Calculated properties

monoclinic thallium indium selenide (TlInSe) in C2/m, no. 12 / PET-OMAD-S (machine-learned potential) / Voigt–Reuss–Hill shear modulus: 14.19 GPa / Young's modulus E in the Hill approximation: 36.11 GPa / ν$_{VRH}$: 0.272 / longitudinal acoustic velocity (polycrystalline average): 2.425 km s⁻¹ / polycrystalline transverse sound velocity: 1.357 km s⁻¹ / Debye temperature from elastic wave velocities: 147.1 K
tetragonal Ti-V-Au compound Ti$_2$VAu in P4$_2$/mmc, no. 131 / PET-OMat-S (machine-learned potential) / Voigt–Reuss–Hill shear modulus: 73.92 GPa / Young's modulus E in the Hill approximation: 189.8 GPa / elastic stiffness coefficient c$_{11}$: 259.6 GPa / elastic stiffness coefficient c$_{12}$: 77.89 GPa / elastic stiffness coefficient c$_{13}$: 88.57 GPa / elastic stiffness coefficient c$_{33}$: 293.9 GPa
tetragonal Cs$_5$AuO$_2$S in P4/mmm, no. 123 / PBEsol / Voigt–Reuss–Hill shear modulus: 8.05 GPa / Young's modulus E in the Hill approximation: 21.59 GPa / elastic stiffness coefficient c$_{11}$: 38.78 GPa / elastic stiffness coefficient c$_{12}$: 8.75 GPa / elastic stiffness coefficient c$_{13}$: 14.66 GPa
tetragonal ordered Sr$_{0.5}$Ca$_{0.5}$Pd$_4$Sn$_2$ in I422, no. 97 / SevenNet-0 (machine-learned potential) / Voigt–Reuss–Hill shear modulus: 17.06 GPa / Young's modulus E in the Hill approximation: 48.60 GPa / elastic stiffness coefficient c$_{11}$: 124.2 GPa / elastic stiffness coefficient c$_{12}$: 88.78 GPa / elastic stiffness coefficient c$_{13}$: 95.23 GPa / elastic stiffness coefficient c$_{33}$: 166.8 GPa
cubic hafnium iridium rhodium arsenide (Hf$_4$IrRh$_3$As$_4$) in P-43m, no. 215 / PET-OMAD-S+D3(BJ) (machine-learned potential) / Voigt–Reuss–Hill shear modulus: 61.15 GPa / Young's modulus E in the Hill approximation: 165.3 GPa / elastic stiffness coefficient c$_{11}$: 245.0 GPa / elastic stiffness coefficient c$_{12}$: 155.6 GPa / elastic stiffness coefficient c$_{44}$: 75.42 GPa / ν$_{VRH}$: 0.351
monoclinic ordered SrSn$_{0.5}$Ge$_{0.5}$O$_3$ in C2/m, no. 12 / MACE-MPA-0 (machine-learned potential) / Voigt–Reuss–Hill shear modulus: 67.84 GPa / Young's modulus E in the Hill approximation: 177.8 GPa / ν$_{VRH}$: 0.310 / longitudinal acoustic velocity (polycrystalline average): 6.346 km s⁻¹ / polycrystalline transverse sound velocity: 3.328 km s⁻¹ / Debye temperature from elastic wave velocities: 477.0 K
RbLi2LaCl6 in R-3, #148 / PBEsol / Voigt–Reuss–Hill shear modulus: 7.15 GPa / Young's modulus E in the Hill approximation: 18.53 GPa / elastic stiffness coefficient c$_{11}$: 30.25 GPa / elastic stiffness coefficient c$_{12}$: 11.80 GPa / elastic stiffness coefficient c$_{13}$: 8.06 GPa
tetragonal barium lead cobalt germanide (BaPbCoGe$_2$) in I4mm, no. 107 / SevenNet-l3i5 (machine-learned potential) / Voigt–Reuss–Hill shear modulus: 21.21 GPa / Young's modulus E in the Hill approximation: 56.98 GPa / elastic stiffness coefficient c$_{11}$: 94.12 GPa / elastic stiffness coefficient c$_{12}$: 44.90 GPa / elastic stiffness coefficient c$_{13}$: 44.93 GPa / elastic stiffness coefficient c$_{33}$: 88.22 GPa
monoclinic AlAsSe in P2$_1$/m, no. 11 / MACE-MPA-0+D3(BJ) (machine-learned potential) / Voigt–Reuss–Hill shear modulus: 15.25 GPa / Young's modulus E in the Hill approximation: 38.31 GPa / ν$_{VRH}$: 0.256
orthorhombic ytterbium(II) chloride (YbCl$_2$) in Pnnm, no. 58, in the YbBr$_2$ lattice / r2SCAN (remark: 4f levels left out) / Voigt–Reuss–Hill shear modulus: 13.30 GPa / Young's modulus E in the Hill approximation: 31.29 GPa / ν$_{VRH}$: 0.176 / longitudinal acoustic velocity (polycrystalline average): 2.814 km s⁻¹ / polycrystalline transverse sound velocity: 1.764 km s⁻¹
tetragonal lithium manganese chloride (Li$_2$MnCl$_4$) in I-42m, no. 121 / MACE-MPA-0 (machine-learned potential) / Voigt–Reuss–Hill shear modulus: 6.49 GPa / Young's modulus E in the Hill approximation: 16.69 GPa / elastic stiffness coefficient c$_{11}$: 16.09 GPa / elastic stiffness coefficient c$_{12}$: 8.81 GPa / elastic stiffness coefficient c$_{13}$: 11.89 GPa / elastic stiffness coefficient c$_{33}$: 23.89 GPa
Y3FeMg5 in P-62m / PBEsol (remark: not the ground state) / Voigt–Reuss–Hill shear modulus: 17.80 GPa / Young's modulus E in the Hill approximation: 47.34 GPa / elastic stiffness coefficient c$_{11}$: 61.17 GPa / elastic stiffness coefficient c$_{12}$: 35.95 GPa / elastic stiffness coefficient c$_{13}$: 42.30 GPa / elastic stiffness coefficient c$_{33}$: 54.72 GPa
In2B3N5 in I-4m2 / MACE-MPA-0 (machine-learned potential) (remark: doubtful: the cell is unstable against strain in DFT) / Voigt–Reuss–Hill shear modulus: 42.45 GPa / Young's modulus E in the Hill approximation: 120.4 GPa / elastic stiffness coefficient c$_{11}$: 491.5 GPa / elastic stiffness coefficient c$_{12}$: 114.5 GPa / elastic stiffness coefficient c$_{13}$: 167.1 GPa / elastic stiffness coefficient c$_{33}$: 339.4 GPa
rhombohedral Cs-Na-Bi compound CsNa$_2$Bi in R-3m, no. 166 / PET-OMat-S (machine-learned potential) / Voigt–Reuss–Hill shear modulus: 6.36 GPa / Young's modulus E in the Hill approximation: 15.34 GPa / elastic stiffness coefficient c$_{11}$: 32.37 GPa / elastic stiffness coefficient c$_{12}$: 8.95 GPa / elastic stiffness coefficient c$_{13}$: 0.78 GPa / elastic stiffness coefficient c$_{33}$: 9.52 GPa
tetragonal zirconium nickel gold silicide (ZrNiAuSi$_2$) in I-4m2, no. 119 / SevenNet-0 (machine-learned potential) / Voigt–Reuss–Hill shear modulus: 21.38 GPa / Young's modulus E in the Hill approximation: 61.45 GPa / elastic stiffness coefficient c$_{11}$: 172.8 GPa / elastic stiffness coefficient c$_{12}$: 161.4 GPa / elastic stiffness coefficient c$_{13}$: 141.9 GPa / elastic stiffness coefficient c$_{33}$: 234.5 GPa
tetragonal vanadium iridium germanide (VIrGe) in P-42m, no. 111, in the TaIrGe lattice / PET-OMat-S (machine-learned potential) / Voigt–Reuss–Hill shear modulus: 47.65 GPa / Young's modulus E in the Hill approximation: 124.0 GPa / elastic stiffness coefficient c$_{11}$: 164.2 GPa / elastic stiffness coefficient c$_{12}$: 75.65 GPa / elastic stiffness coefficient c$_{13}$: 77.12 GPa / elastic stiffness coefficient c$_{33}$: 149.3 GPa
tetragonal Pt-Co-Ni compound Pt$_4$CoNi$_5$ in P4/mmm, no. 123 / PBEsol / Voigt–Reuss–Hill shear modulus: 104.7 GPa / Young's modulus E in the Hill approximation: 275.5 GPa / elastic stiffness coefficient c$_{11}$: 415.9 GPa / elastic stiffness coefficient c$_{12}$: 154.2 GPa / elastic stiffness coefficient c$_{13}$: 201.5 GPa / elastic stiffness coefficient c$_{33}$: 302.4 GPa
hexagonal Ce-Ni-Pb compound CeNiPb in P6$_3$/mmc, no. 194 / PET-OMat-S (machine-learned potential) / Voigt–Reuss–Hill shear modulus: 20.13 GPa / Young's modulus E in the Hill approximation: 55.29 GPa / elastic stiffness coefficient c$_{11}$: 115.3 GPa / elastic stiffness coefficient c$_{12}$: 96.55 GPa / elastic stiffness coefficient c$_{13}$: 55.48 GPa / elastic stiffness coefficient c$_{33}$: 68.46 GPa
monoclinic titanium palladium nickel phosphide (Ti$_3$Pd$_2$Ni$_2$P$_4$) in Pm, no. 6 / MACE-MPA-0 (machine-learned potential) / Voigt–Reuss–Hill shear modulus: 63.56 GPa / Young's modulus E in the Hill approximation: 165.7 GPa / ν$_{VRH}$: 0.304 / longitudinal acoustic velocity (polycrystalline average): 6.010 km s⁻¹ / polycrystalline transverse sound velocity: 3.191 km s⁻¹ / Debye temperature from elastic wave velocities: 435.8 K
orthorhombic ordered Hf$_{0.5}$Ti$_{1.5}$MoGe$_2$ in Amm2, no. 38 / PET-OMat-S (machine-learned potential) / Voigt–Reuss–Hill shear modulus: 83.78 GPa / Young's modulus E in the Hill approximation: 212.5 GPa / ν$_{VRH}$: 0.268 / longitudinal acoustic velocity (polycrystalline average): 5.674 km s⁻¹ / polycrystalline transverse sound velocity: 3.194 km s⁻¹ / Debye temperature from elastic wave velocities: 417.5 K
orthorhombic La-Mg-Sc-Ga compound La$_3$Mg$_5$ScGa$_6$ in F222, no. 22 / MACE-MPA-0 (machine-learned potential) / Voigt–Reuss–Hill shear modulus: 32.24 GPa / Young's modulus E in the Hill approximation: 81.34 GPa / ν$_{VRH}$: 0.262 / longitudinal acoustic velocity (polycrystalline average): 4.604 km s⁻¹ / polycrystalline transverse sound velocity: 2.616 km s⁻¹ / Debye temperature from elastic wave velocities: 302.1 K
cubic rhenium silicide (Re$_3$Si) in Fm-3m, no. 225 / SevenNet-l3i5 (machine-learned potential) / Voigt–Reuss–Hill shear modulus: 56.47 GPa / Young's modulus E in the Hill approximation: 158.4 GPa / elastic stiffness coefficient c$_{11}$: 310.1 GPa / elastic stiffness coefficient c$_{12}$: 250.3 GPa / elastic stiffness coefficient c$_{44}$: 86.33 GPa / ν$_{VRH}$: 0.402
tetragonal Y-Ga compound YGa$_2$ in I4$_1$/amd, no. 141 / PET-OMat-S (machine-learned potential) / Voigt–Reuss–Hill shear modulus: 46.54 GPa / Young's modulus E in the Hill approximation: 114.7 GPa / elastic stiffness coefficient c$_{11}$: 110.3 GPa / elastic stiffness coefficient c$_{12}$: 51.91 GPa / elastic stiffness coefficient c$_{13}$: 39.46 GPa / elastic stiffness coefficient c$_{33}$: 165.8 GPa
tetragonal Ca-La-Cd compound CaLaCd in I4mm, no. 107 / SevenNet-l3i5 (machine-learned potential) (remark: doubtful: it relaxed to a cell whose proportions differ from the given one's by over 8%) / Voigt–Reuss–Hill shear modulus: 12.85 GPa / Young's modulus E in the Hill approximation: 33.83 GPa / elastic stiffness coefficient c$_{11}$: 40.38 GPa / elastic stiffness coefficient c$_{12}$: 27.97 GPa / elastic stiffness coefficient c$_{13}$: 25.61 GPa / elastic stiffness coefficient c$_{33}$: 38.16 GPa
Fe6GaTl in P4/mmm / PET-OMat-S (machine-learned potential) / Voigt–Reuss–Hill shear modulus: 56.30 GPa / Young's modulus E in the Hill approximation: 146.2 GPa / elastic stiffness coefficient c$_{11}$: 159.4 GPa / elastic stiffness coefficient c$_{12}$: 103.0 GPa / elastic stiffness coefficient c$_{13}$: 103.6 GPa / elastic stiffness coefficient c$_{33}$: 150.5 GPa
hexagonal tantalum indium tin carbide (Ta$_4$InSnC$_2$) in P-6m2, no. 187 / PET-OMAD-S (machine-learned potential) / Voigt–Reuss–Hill shear modulus: 73.25 GPa / Young's modulus E in the Hill approximation: 192.4 GPa / elastic stiffness coefficient c$_{11}$: 253.9 GPa / elastic stiffness coefficient c$_{12}$: 103.8 GPa / elastic stiffness coefficient c$_{13}$: 146.4 GPa / elastic stiffness coefficient c$_{33}$: 250.2 GPa
rhombohedral H$_4$SnNCl$_3$ in R3, no. 146 / r²SCAN+rVV10 / Voigt–Reuss–Hill shear modulus: 3.41 GPa / Young's modulus E in the Hill approximation: 9.47 GPa / elastic stiffness coefficient c$_{11}$: 21.18 GPa / elastic stiffness coefficient c$_{12}$: 17.70 GPa / elastic stiffness coefficient c$_{13}$: 10.88 GPa
rhombohedral Sc-Rh-Ga compound ScRh$_4$Ga$_3$ in R-3m, no. 166 / MACE-MPA-0 (machine-learned potential) / Voigt–Reuss–Hill shear modulus: 65.81 GPa / Young's modulus E in the Hill approximation: 176.0 GPa / elastic stiffness coefficient c$_{11}$: 273.4 GPa / elastic stiffness coefficient c$_{12}$: 140.7 GPa / elastic stiffness coefficient c$_{13}$: 124.0 GPa / elastic stiffness coefficient c$_{33}$: 301.5 GPa
tetragonal W-Rh-Pt-Pd compound WRhPtPd in P4mm, no. 99 / PET-OMat-S (machine-learned potential) / Voigt–Reuss–Hill shear modulus: 94.66 GPa / Young's modulus E in the Hill approximation: 248.3 GPa / elastic stiffness coefficient c$_{11}$: 400.9 GPa / elastic stiffness coefficient c$_{12}$: 116.0 GPa / elastic stiffness coefficient c$_{13}$: 155.4 GPa / elastic stiffness coefficient c$_{33}$: 322.7 GPa
rhombohedral magnesium lanthanum niobium oxide (MgLa$_2$NbO$_6$) in R-3, no. 148 / PET-OMat-S (machine-learned potential) / Voigt–Reuss–Hill shear modulus: 64.95 GPa / Young's modulus E in the Hill approximation: 169.8 GPa / elastic stiffness coefficient c$_{11}$: 267.2 GPa / elastic stiffness coefficient c$_{12}$: 127.5 GPa / elastic stiffness coefficient c$_{13}$: 84.91 GPa / elastic stiffness coefficient c$_{33}$: 212.0 GPa
monoclinic ordered Mg$_{0.5}$Zn$_{0.5}$MoO$_4$ in P2, no. 3 / CHGNet 0.3.0 (machine-learned potential) / Voigt–Reuss–Hill shear modulus: 25.16 GPa / Young's modulus E in the Hill approximation: 70.02 GPa / ν$_{VRH}$: 0.391 / longitudinal acoustic velocity (polycrystalline average): 5.332 km s⁻¹ / polycrystalline transverse sound velocity: 2.252 km s⁻¹ / Debye temperature from elastic wave velocities: 336.6 K
triclinic ordered CdPb$_2$Se$_{1.5}$S$_{1.5}$ in P1, no. 1 / PET-OMAD-S (machine-learned potential) / Voigt–Reuss–Hill shear modulus: 20.90 GPa / Young's modulus E in the Hill approximation: 54.86 GPa / ν$_{VRH}$: 0.312 / longitudinal acoustic velocity (polycrystalline average): 3.170 km s⁻¹ / polycrystalline transverse sound velocity: 1.656 km s⁻¹ / Debye temperature from elastic wave velocities: 188.2 K